First-principles data

Calculations on a surface Mo atom (bonded to 10 Mo, and to Co of the adsorbate; level with the adsorbate-free surface's top heavy atom; one of 4 alike) beside the adsorbed product of the step CoCp2 → Co(C5H5)* + C5H5* on clean Mo(110) (surface coverage 0.89 nm⁻²) with r²SCAN ΔSCF on r²SCAN+rVV10 geometries (remark: its lab check passed, but had no case like this; the product may have lower forms) yield an E$_B$(Mo 3d5/2) (E$_F$ = 0, calibrated to one experimental line) of 227.73 eV, a Mo 3d5/2 chemical shift referenced to the substrate's own Mo 3d5/2 line of -0.16 eV, a Mo 3d5/2 XPS shift due to initial-state effects, measured from the substrate's own peak of -0.05 eV and a final-state term of ΔE$_B$(Mo 3d5/2) relative to the substrate peak of -0.11 eV.